Simulation summary

r²SCAN+rVV10 predicts that the reaction HfCp2Me2 → Hf(C5H5)2Me* + Me* (HfCp2Me2 = bis(cyclopentadienyl)dimethylhafnium) at a full inhibitor layer of pyridine (bound by pyridine → C5H4N* + ½ H2; 4.7 per nm²) on bare W(110) (1.48 nm² cell) (remark: the reference layer relaxed to a lower form) has a Bader charge of the reacting W atom at the transition state of 0.14 e, a Bader charge of the reacting Hf atom at the transition state of 2.11 e and a Bader charge of the reacting C atom at the transition state of -0.35 e.